formula, space group, system, theory, remark, result
Ag8AsN16P7, P-4, -, r²SCANh, -, V/N 11 Å3/atom
Th2GeSe, I41/amd, (100) surface, r²SCAN+rVV10, -, vacuum work function 3.1 eV
Hf2ZrGe3, Pnma, (001) surface, r2SCAN, -, γ_surf 1.4 J m-2
AuGa24In7P32, P-42m, -, r²SCANh, -, theoretical density 4.46 g/cm^3; signed distance to the hull of all other phases (positive above) 57 meV/atom
AsCuTe(100) slab, Pnma, -, r²SCAN+rVV10, -, vacuum work function 4.5 eV
FO3VZn, Pmn2_1, -, r²SCAN+rVV10, -, theoretical density 4.90 g/cm^3; signed distance to the hull of all other phases (positive above) 61 meV/atom; cohesive energy of the solid 5.05 eV/atom
Se7Ta3, P-3, -, r²SCAN+rVV10, -, net magnetic moment μ 0.0 μ_B/atom
PbZn8Be8Ge15N32, P-4, -, B3LYP, -, computed electronic band gap 3.5 eV
fergusonite LaNbO4, C2/c, -, r2SCAN, -, enthalpy of formation -3.4 eV/atom
La2O10Rb2Ti3, P2_1/c, -, r2SCAN, -, V/N 14 Å3/atom
MgO3S2, Pnma, -, r2SCAN, -, computed electronic band gap 4.7 eV
GeH3NaO4, R-3, -, HSE06, -, computed E_g^dir 6.05 eV
FKO5RbSeV, P2_1/c, -, r2SCAN, -, self-trapping energy of the hole polaron 1.00 eV; STH level depth 2.58 eV
S3ScSi, R-3, -, HSE06, -, computed E_g^dir 2.16 eV
AsPd6S(001) slab, Pmc2_1, -, r2SCAN, "on the second side of (001), with the saddle 0.04 eV below the gas", r2SCAN E_act for surface dissociation of H2 (gas-phase initial state) 0 eV
Hf19Os25Ga11, Fmm2, -, r2SCAN, -, V/N 16 Å3/atom